crystal & symmetry & case & method & remark & result & experiment \\
\hline
ZrIn$_2$Ga & I4/mmm, #139 & at 1.5 GPa & DFT-HSE06 & - & mean atomic volume 20 Å^3/atom & - \\
Fe$_5$SiAs & P4/mmm, #123 & -3% equibiaxial strain in (001) & DFT-HSE06 & - & net spin moment 1.9 μB/atom & - \\
Y$_6$TeO$_{12}$ & R$\bar{3}$, #148 & - & DFT-HSE06 & - & E$_{form}$ -3.3 eV per atom & - \\
ordered Si$_{0.5}$Ge$_{0.5}$O$_2$ & I4$_1$md, #109 & - & PET-OMat-S (machine-learned potential) & - & mean atomic volume 9 Å^3/atom & - \\
TiNi & Pnma & - & optB88-vdW & doubtful: the average over energy may be far from the value at the Fermi level itself, and can even change the other way & D(E) averaged from about 0.2 eV below to about 0.2 eV above E$_F$ 0.998 states/eV per atom & - \\
SbSAt & P2$_1$/m, #11 & - & DFT (LDA) & - & lowest q = 0 optical phonon frequency ν$_{opt}$ (minus sign if imaginary) 42.68 cm-1 & - \\
Li$_2$HgCl$_3$I & P1, #1 & - & DFT-PBEsol & - & shear modulus (VRH average) 5.21 GPa; Young's modulus (Voigt–Reuss–Hill average) 13.90 GPa; ν$_{VRH}$ 0.334; polycrystalline P-wave velocity 2.318 km s⁻¹; shear sound speed (polycrystalline) 1.157 km s⁻¹ & - \\
Cd$_2$Si$_2$P$_3$Sb & C2, #5 & - & r2SCAN0 & - & computed E$_g$ 2.3 eV & - \\
Mg$_2$SnO$_4$ & Pbam, #55 & - & DFT-r2SCAN & - & ρ$_{calc}$ 4.948 g/cc; average nearest-neighbour interatomic distance 2.029 angstrom; cell length a 5.148 angstrom; lattice parameter b 9.828 angstrom; cell parameter along the c axis 3.069 angstrom; Sn–neighbour distance averaged over the 6 closest atoms 2.067 angstrom & Mg2SnO4 (Fd-3m): density 4.74 g/cm³ \\
Cs2NaRhCl6 & Fm-3m & - & WC & - & mean atomic volume 27 Å^3/atom & - \\
TaMoIr$_2$ & I$\bar{4}$m2, #119 & - & PBEsol+DMFT & - & computed E$_g$ 0.0 eV & - \\
ordered Cd$_{0.75}$Zn$_{0.25}$Se & P3m1, #156 & - & DFT-PBEsol & - & lowest q = 0 optical phonon frequency ν$_{opt}$ (minus sign if imaginary) 28.28 cm-1; orientation-averaged phonon thermal conductivity at 300 K 4.556 W/m-K; phonon thermal conductivity perpendicular to the c-axis at 300 K 4.595 W/m-K; lattice contribution to the c-axis thermal conductivity at 300 K 4.476 W/m-K; directionally averaged lattice thermal conductivity at 300 K without isotope scattering 4.644 W/m-K & - \\